DFT results

Crystal; Space group; Case; Method; Remark; Result
hexagonal Fe3V2Si; No. 194; (10-10) surface, 8.0 Å thick layer; r2SCAN+rVV10; doubtful; net moment 0.8 μB per atom
orthorhombic Ge8SiC; No. 44; Sb incorporated on the Si sublattice (Sb_Si), substituted fraction x = 1/5; r²SCAN; -; density of states within about 0.4 eV of the Fermi level 0.104 states/eV per atom
chalcopyrite copper indium sulfide; -; Mo incorporated on the Cu sublattice (Mo_Cu), 12.5% Mo-doped; r²SCAN; -; "lattice constant a 5.580 Å; lattice constant c 11.12 Å; mean distance from the doped site to its 4 nearest neighbours 2.312 Å; change in volume per atom 2.057 %"
UCu2P2; P-3m1; (11-20) surface, 3.8 Å film; rev-vdW-DF2+SOC; -; work function 4.0 eV
monoclinic InSc2Y3N6; No. 12; Hf incorporated on the Y sublattice (Hf_Y) (site 1 of 2), substituted fraction x = 1/9; HSE; -; substitution energy -0.5 eV
tetragonal NiZrGe2; No. 129; neutral Zr vacancy (V_Zr), 32-site supercell; HSE; -; density of states within about 0.4 eV of the Fermi level 0.454 states/eV per atom
monoclinic PdTa2Se6; No. 12; Nb incorporated on the Ta sublattice (Nb_Ta), substituted fraction x = 1/6; revTPSS; -; density of states within about 0.4 eV of the Fermi level 0.198 states/eV per atom
Ca3Ga2Ge2; Immm; (010) surface, 11.1 Å film; HSEsol; doubtful: it includes the strain energy of another functional's geometry; surface energy 1.1 J/m²
triclinic TiTaNbHfC4; No. 2; -; MACE-MPA-0 (machine-learned potential); -; "transverse speed of sound in a polycrystal 4.558 km/s; elastic Debye temperature 668.9 K"
orthorhombic Sn2AuAgSc2S8; No. 44; -; MACE-MPA-0+D3(BJ) (machine-learned potential); -; "transverse speed of sound in a polycrystal 2.007 km/s; elastic Debye temperature 242.6 K"
monoclinic BiPd4Pt; No. 12; (010) surface, 8.5 Å thick layer; GGA-PBEsol; -; work function 4.9 eV
rhombohedral Al2ZnAu4La; No. 166; -; r²SCAN; -; "lattice constant a 4.405 Å; lattice constant c 27.54 Å"